| crystal | symmetry | theory | result |
|---|---|---|---|
| Ag3PO4 | P-43n | HSE06 | theoretical minimum direct energy gap 1.92 eV |
| La₄Ni₃O₁₀ (La4310) | Cmce | r2SCAN+D3 | enthalpy of formation -2.73 eV per atom |